First-principles data

compound	space group	system	method	remark	result
tetragonal SrTiO3	I4/mcm	Cr on Ti's site, charge -1, spin 3/2, about C1 symmetry, nucleus: O with 1 Ti at 1.87 Å, 1 Cr at 1.98 Å and 3 Sr at 2.67 to 2.76 Å, 1.98 Å from the atom with the most spin, mean of 3 alike	r²SCAN on HSE06 geometries	some of the distortion may be the host's own; its structure isn't quite that of the measured centre; in a test radical the isotropic part was over 25% off the all-electron value	isotropic ¹⁷O hyperfine coupling a 1.34 MHz; axial ¹⁷O hyperfine coupling b (A∥ = a + 2b) 0.61 MHz
amorphous GeSe2	-	reaction Ge-Se + H2S → Ge-SH + H-Se of one molecule with one Ge-Se bond, at one 2.44 Å bond picked for a low transition state, with the attacked Ge bonded to 2 Se, and the leaving Se to 2 Ge at an angle of 94° to the bond, in the product	r²SCAN+rVV10	a learned potential made the glass; the attacked bond doesn't fully break	distance from the attacked Ge to the leaving Se 2.65 Å; distance from the attacked Ge to the molecule's S 2.29 Å; distance from the molecule's S to the transferred H 2.91 Å; distance from the leaving Se to the transferred H 1.48 Å
HfZrO4 (hafnium zirconate)	Pc, No. 7	complex formed by substitutional W on the Hf site and substitutional La on the Hf site, polar orthorhombic phase, Hf and Zr in alternate (001) planes, charge -1, spin 1, about C1 symmetry, nucleus: Zr with 7 O at 2.01 to 2.34 Å, 3.44 Å from the atom with the most spin	DD-PBE0 on HSE06 geometries	hardly checked against measurements for such a metal; the isotropic part lacks core polarization	axial ⁹¹Zr hyperfine coupling b (A∥ = a + 2b) -0.44 MHz
amorphous InGaZnO4 surface carrying 6.9 × 10¹⁴ OH/cm²	-	band of the rock of SiH2 bonded to N and O (one mode per cell) at the reacting site before the step O-SiH2(NEt2)* + H2O → O-SiH2(OH)* + HNEt2 (earlier: SiH2(NEt2)2 binds at O-H and loses NEt2 as HNEt2), A_cell = 1.2 nm²	PBEsol	such values missed their lab check in r2SCAN+rVV10; one small patch, and a learned potential made the glass	harmonic wavenumber 671 cm-1
cell of 16 MgO formula units in the NaCl structure with 2 Cd substituting for Mg	-	one quasi-random cell, stress-free, space group Fmmm, pseudocubic axes a ≤ b ≤ c, single domain at 0 K and fixed strain	r²SCAN+rVV10 with PBEsol's Born charges and ε∞	this method missed its lab check; r2SCAN+rVV10 misses the rise in permittivity seen in real (Be,Mg)O films	mean static permittivity 11.7; static permittivity along a 11.6; static permittivity along b 11.6; static permittivity along c 11.8
AlN (aluminium nitride)	-	complex formed by an Al monovacancy and substitutional B on the Al site, net charge -1, spin quantum number 1, approx. C1 local symmetry	r²SCAN on HSE06 geometries	-	net spin on all the Al atoms 0.01 electrons; net spin on all the B atoms -0.02 electrons; net spin on all the N atoms 2.01 electrons
polar orthorhombic (Pca21) HfO2 with S on 3.12% of the anion sites	-	stress-free, Hf32O62S2 cell, uniform polarization reversal with the polar and spacer layers swapping roles	HSE06 on r²SCAN+rVV10 geometries	not checked against measurements; may be too low, as this method's own top may lie elsewhere	switching barrier 56.3 meV per formula unit
amorphous indium-gallium oxide (2:1 In:Ga)	-	Ga atom (neighbours O at 1.81, 1.82 and 1.85 Å; H at 1.65 Å; nearest metal In at 3.21 Å; 1.65 Å from the defect) at an O vacancy holding one H (charge +1; as H on metal; the missing O was bonded to 2 In and 1 Ga; nearest metals Ga at 1.9 Å, In at 2.1 Å, In at 2.7 Å, In at 3.3 Å and In at 3.5 Å)	r²SCAN ΔSCF	not checked against measurements; a learned potential made the glass; without the cell's charged background, about 0.2 eV higher per unit of positive charge	core-level Ga 2p binding-energy shift (relative to its element's mean in the defect-free film) 0.08 eV